DFT results

Crystal, System, Theory, Remark, Vacuum level step across the film (positive-polarization side minus negative-polarization side) [eV]
polar o-phase (Pca21) HfO2 (011) film with 8 layers of metal ions and vacuum on both sides, "polar axis c, in-plane lattice relaxed, with areas as cut, with 1 × (OH⁻ added on the positive face and H⁺ added on the negative face) per 37 Å² cell", r2SCAN+rVV10, not checked against measurements; sensitive to the arrangement of H, 1.02
polar o-phase (Pca21) ZrO2 (011) film with 8 layers of metal ions and vacuum on both sides, "polar axis c, at -1.5% biaxial strain, with 1 × (OH⁻ added on the positive face and H⁺ added on the negative face) per 37 Å² cell", PBEsol on r2SCAN+rVV10 geometries, not checked against measurements; sensitive to the arrangement of H, 0.75
polar o-phase (Pca21) Hf0.5Zr0.5O2 (100) film with 6 layers of metal ions and vacuum on both sides, "polar axis c, Hf and Zr in alternate planes, with 2 HCl taken up on each face per 26 Å² cell", LDA on r2SCAN+rVV10 geometries, not checked against measurements; sensitive to the arrangement of H, -0.22